Calculated properties

formula, theory, elastic shear modulus [GPa], modulus of elasticity in tension [GPa]
orthorhombic hydrogen chloride, r2SCAN+rVV10, 6, 13